| Compound | Symmetry | System | Method | Total energy per atom referenced to zero strain [meV/atom] | Mean in-plane stress (negative in compression) [GPa] |
|---|---|---|---|---|---|
| Al1 Ga3 O6 | Cm | -1.5% biaxial strain in the (010) plane, other dimensions held | MACE-MPA-0+D3(BJ) (machine-learned potential) | 6.147 | -6.571 |
| α-Ga2O3 | R-3c | -1% biaxial strain in the (0001) plane | PET-OMat-S (machine-learned potential) | 2.690 | -4.310 |
| zinc-blende ZnSe | F-43m | -2.25% biaxial strain in the (110) plane | PET-OMAD-S (machine-learned potential) | 8.382 | -2.687 |
| S1 Se1 W1 | P-3m1 | +2.4% biaxial strain in the (0001) plane | PBE+D3(BJ) | 16.64 | 5.832 |